{"compound": "low-density non-crystalline InGaZnO4 (mass density 5.53 g/cm³)", "system": "O atom (bonded to 1 In, 1 Ga and 1 Zn at 1.81 to 2.08 Å), defect-free, melt-quenched sample 6", "method": "r2SCAN with semicore states", "remark": "such values missed their lab check; a learned potential made the glass", "¹⁷O NMR quadrupolar coupling parameter C_Q [MHz]": 3.98}
{"compound": "the reaction NH3* + I* → NH2* + HI* on Si-terminated IrSi(011) (axes b < a < c)", "method": "RPBE//rev-vdW-DF2", "remark": "not checked against measurements", "reaction energy E_rxn, non-interacting separate adsorbates [eV]": 1.47}
{"compound": "Pr-doped polar orthorhombic HfO2 (Pca2₁) with Pr on 12.5% of cation sites and charge-compensating vacancies on 3.12% of O sites", "system": "stress-free, one Hf28Pr4O62 SQS, monodomain, 1 = long axis, 3 = polarization direction with fluorite as the nonpolar reference", "method": "DFT (LDA)", "remark": "not checked against measurements; the polar phase is strongly distorted", "piezoelectric modulus e33 [C m⁻²]": -0.36, "piezoelectric modulus e31 [C m⁻²]": 0.06, "piezoelectric modulus e32 [C m⁻²]": -0.44, "piezoelectric modulus e15 [C m⁻²]": 0.31, "piezoelectric modulus e24 [C m⁻²]": 0.72}
{"compound": "isolated neutral Kr–Au diatomic system", "system": "lowest-energy electronic solution found, head-on encounter, energy as ECM", "method": "scalar-relativistic LDA", "remark": "not checked against measurements", "distance of closest approach at 1000 eV [Å]": 0.705, "distance of closest approach at 3000 eV [Å]": 0.516}
{"compound": "dissociative electron attachment to gas-phase BF2(OH2) yielding F⁻ and BF(OH2)", "method": "CCSD(T)//ωB97X-D3(BJ)", "remark": "not checked against measurements; a ligand is only loosely held, with no true bond", "thermodynamic energy threshold E_thr at 0 K [eV]": 1.53}
{"compound": "a-Ga-Zn-O (cation ratio Ga:Zn = 5:1)", "system": "Ga atom (neighbours O at 1.90, 1.91, 1.94 and 1.95 Å; nearest metal Ga at 2.66 Å; 2.36 Å from the defect) at an O vacancy (charge +1; the missing O was bonded to 3 Ga; nearest metals Ga at 1.9 Å, Ga at 2.1 Å, Ga at 2.4 Å, Ga at 2.4 Å and Ga at 3.2 Å)", "method": "HSE06 on r2SCAN geometries", "remark": "a learned potential made the glass; this form is never the stable one in HSE06", "s-projected atomic spin population (PAW sphere) [electrons]": 0.053, "p-orbital spin population in the atom's PAW sphere [electrons]": 0.061, "d contribution to the atomic spin moment inside the PAW sphere [electrons]": 0.020}
{"compound": "C6H6/Al3Ti(110) adlayer system with Al termination", "system": "surface cell area 1.4 nm²", "method": "r2SCAN+rVV10//rev-vdW-DF2", "remark": "not checked against measurements", "E_ads per adsorbate at 0.7 nm⁻² (average, negative = bound) [eV]": -0.52, "E_ads per adsorbate at 1.4 nm⁻² (average, negative = bound) [eV]": -0.51, "E_ads per adsorbate at 2.1 nm⁻² (average, negative = bound) [eV]": -0.50}
{"compound": "additional C atom in a-Ti42Si8N50", "system": "mean over sampled cells, zero-point vibrations neglected", "method": "DFT (r2SCAN)", "remark": "not checked against measurements; the glass itself settled at a saddle, which makes this unsure; for H in metallic glasses such barriers are mostly above the measured ones; a learned potential made the glass", "activation energy of permeation (per atom, from diamond) [eV]": 2.92}
{"compound": "missing O atom near the interface of Al2O3 with 4H-SiC(0001)", "system": "Si-face (0001) 4H-SiC/a-Al2O3 interface 1, site 5.9 Å into the Al2O3, bonded to 3 Al", "method": "hybrid DFT (HSE06)", "remark": "one site in one model", "spin-only total magnetic moment of the supercell, charge state +1 [Bohr magnetons]": 1, "shortest Al···Al separation across the vacancy, charge state +1 [Å]": 3.02, "largest atomic Hirshfeld spin population, on Al, charge state +1 [Bohr magnetons]": 0.37}
{"compound": "third saddle point on the path by which HF cleaves the Si–N bond of the silicon nitride model compound Si(NH2)F2-N(SiH3)2 in water", "system": "3 further explicit waters, etchant at 1 mol/L, associative path; at this point: 3 H transfers", "method": "ωB97M-V/SMD//B3LYP-D4", "Wiberg index of the scissile Si–N bond to the leaving group": 0.55, "IAO partial charge of the central Si [e]": 1.88, "IAO-derived partial atomic charge on the N being displaced [e]": -1.28}
{"compound": "the gas-phase dissociative electron attachment e⁻ + TaH2F → TaH2 + F⁻", "method": "B2GP-PLYP-D3(BJ)//ωB97X-D3(BJ)", "remark": "not checked against measurements; a ground state's spin is unsure", "thermodynamic energy threshold E_thr at 0 K [eV]": 3.57}
{"compound": "ScGe2", "space_group": "Cmcm", "system": "r2SCAN structure, axes c < a < b", "method": "PBEsol + Boltzmann transport with a constant relaxation time", "remark": "the same calculation in r2SCAN missed its lab check on Hall coefficients for a constant mean free path; a component's sign depends on the scattering that is assumed; so anisotropic that a polycrystal's value can lie far from the mean", "low-field ordinary Hall constant at 295 K for a field applied along the a direction (positive if hole-like) [×10⁻¹⁰ m³/C]": 0.150, "ordinary low-field Hall coefficient RH for B ∥ b at 295 K (negative for electrons) [×10⁻¹⁰ m³/C]": -0.531, "low-field ordinary Hall coeff. (295 K, B ∥ c, n-type negative) [×10⁻¹⁰ m³/C]": 1.13, "direction-averaged ordinary low-field Hall coefficient RH at 295 K (negative for electrons) [×10⁻¹⁰ m³/C]": 0.251}